CCSD(T)//ωB97X-D3(BJ) run on the gas-phase dissociative electron attachment e⁻ + RhH(chd) → Rh(chd)⁻ + H, chd: 1,3-cyclohexadiene (remark: not checked against measurements; some of this molecule's thresholds have a large triples correction) finished: thermochemical threshold energy at 0 K = 2.53 eV
CCSD(T)//ωB97X-D3(BJ) run on gas-phase ion-pair formation e⁻ + CrCp(NH2) → Cr(NH2)⁺ + Cp⁻ + e⁻ (remark: not checked against measurements) finished: thermochemical threshold energy at 0 K = 8.92 eV
PBE0-D3(BJ)//ωB97X-D3(BJ) run on gas-phase dissociative electron attachment e⁻ + AsMe2(OtBu) → AsMe2⁻ + OtBu (remark: not checked against measurements) finished: thermochemical threshold energy at 0 K = 2.40 eV
ωB97M-V//ωB97X-D3(BJ) run on the gas-phase dissociative ionization e⁻ + CrO2(OH)(OtBu) → CrO2(OtBu) + OH⁺ + 2 e⁻ (remark: not checked against measurements; the double hybrid and the other functionals disagree) finished: thermochemical threshold energy at 0 K = 16.18 eV